N12 predicts that Pd2PtAg in P4/mmm has a Debye temperature Θ$_{D}$ from the average sound velocity of 266.9 K.